First-principles data

- HfZrO4 (Pc), Y on Hf's site next to interstitial H, polar orthorhombic phase, Hf and Zr in alternate (001) planes, charge -2, atom: O with 2 Zr at 2.08 to 2.32 Å, 1 Hf at 2.18 Å, 1 Y at 2.23 Å and 2 O at 2.42 to 2.44 Å, 2.2 Å from the defect: r2SCAN ΔSCF (remark: such values missed their lab check) ΔE_B(O 1s) relative to the same site in the perfect lattice -0.45 eV, O 1s BE shift referenced to the mean over O sites in the pristine host -0.67 eV, initial-state term of ΔE_B(O 1s) (defective minus perfect crystal, same site) -0.40 eV, final-state term of the O 1s CLS (referenced to the equivalent site in the defect-free bulk) -0.05 eV
- SiO2 on Si0.5Ge0.5(001) strained to Si, O atom (bonded to 2 Si at 1.62 to 1.64 Å with an angle of 138°; 2.5 Å from the defect's centre; 0.8 Å into the Si0.5Ge0.5 from the interface) at interstitial H (charge -1; 1.0 Å into the amorphous SiO2 from the interface) in a stack: PBEsol ΔSCF on HSE06 geometries (remark: atoms' shifts narrowly missed their lab check; one small model of the interface; the alloy is an ordered stand-in; includes a wider rearrangement of the stack; atoms move off their sites; includes this model's interface dipole) O 1s XPS peak shift toward higher binding energy from the average position inside the amorphous SiO2 before the defect is introduced -1.85 eV, initial-state component of the O 1s binding-energy shift, referenced to the average peak position inside the pristine a-SiO2 -0.50 eV, final-state contribution to the O 1s core-level shift relative to the mean line inside defect-free amorphous SiO2 -1.35 eV